Relaxed structures from a DFT study of the reaction SiH3Cl* → SiH2Cl* + H* on Si-terminated Mo3Si(110) precovered with 17.7 F per nm²

They can include metastable forms and reference structures, such as a clean host or a free molecule. Learned potentials proposed many of the starting structures, and made any amorphous part.

A slab (F24Mo48Si24), relaxed in rev-vdW-DF2 with the first 32 atoms held:
96
Lattice="11.9807 0 0 -3.9936 11.2955 0 0 0 25" pbc="T T F"
Si 5.99 0 6
Si 9.984 1.412 6
Si 1.997 2.824 6
Si 5.99 4.236 6
Si -1.997 5.648 6
Si 1.997 7.06 6
Si 5.99 8.472 6
Si -1.997 9.884 6
Mo 0.499 0.706 6.865
Mo 3.494 0.706 6.865
Mo -0.499 3.53 6.865
Mo 8.486 3.53 6.865
Mo 4.493 6.354 6.865
Mo 7.488 6.354 6.865
Mo 0.499 9.178 6.865
Mo 3.494 9.178 6.865
Mo 7.987 0.706 7.729
Mo 5.99 2.118 7.729
Mo 3.994 3.53 7.729
Mo 1.997 4.942 7.729
Mo 0 6.354 7.729
Mo -1.997 7.766 7.729
Mo 7.987 9.178 7.729
Mo 5.99 10.589 7.729
Mo 1.498 2.118 8.594
Mo 10.483 2.118 8.594
Mo 6.489 4.942 8.594
Mo 9.485 4.942 8.594
Mo 2.496 7.766 8.594
Mo 5.491 7.766 8.594
Mo -1.498 10.589 8.594
Mo 1.498 10.589 8.594
Si 4.025 1.434 9.405
Si 7.96 2.812 9.39
Si 0.004 4.255 9.415
Si 3.998 5.637 9.418
Si 7.989 7.077 9.446
Si 3.985 9.886 9.416
Si 11.942 0.029 9.467
Si -0.005 8.45 9.49
Mo 2.542 3.564 10.334
Mo -2.472 9.122 10.341
Mo 6.547 9.211 10.35
Mo 9.416 0.615 10.376
Mo 6.529 0.776 10.393
Mo 5.435 3.488 10.41
Mo -1.466 6.339 10.422
Mo 1.473 6.309 10.361
Mo 1.989 0.69 10.996
Mo 9.96 3.422 11.027
Mo 8.055 4.927 11.045
Mo 4.062 7.736 11.041
Mo 2.007 9.14 11.124
Mo 0.046 10.618 11.111
Mo 0.116 2.225 11.223
Mo 6.04 6.282 11.158
Mo 7.595 2.358 11.937
Mo 4.235 1.996 11.975
Mo 0.507 4.773 11.995
Mo 3.516 5.064 11.981
Mo 8.331 7.882 12.045
Mo 4.335 10.405 11.957
Mo 7.69 10.587 12.039
Mo -0.5 7.764 12.09
Si 5.934 8.36 12.927
Si -1.875 10.258 12.974
Si 10.103 2.06 13.234
Si 1.34 11.016 13.252
F 2.026 4.827 13.398
Si 6.176 5.018 13.434
Si 2.311 8.137 13.444
F 9.133 4.917 13.527
F 3.328 6.815 13.477
F 10.579 0.483 13.584
F 6.616 3.373 13.581
F 2.998 11.153 13.597
F 2.818 2.36 13.716
F 8.526 1.775 13.821
F -0.461 5.065 13.816
Si -1.813 6.189 13.831
F -1.366 8.85 13.799
F 5.277 9.78 13.757
F 5.073 1.29 13.878
Si 1.144 2.442 13.876
F 4.601 4.668 13.917
F 8.69 7.218 13.974
F 0.913 7.426 13.968
F 5.745 7.571 14.331
F -1.425 11.12 14.266
F 10.557 2.778 14.594
F 0.918 10.212 14.571
F 0.678 1.126 14.655
F 6.83 5.407 14.829
F 2.927 8.759 14.777
F 1.082 3.45 15.11
F -1.591 6.394 15.399
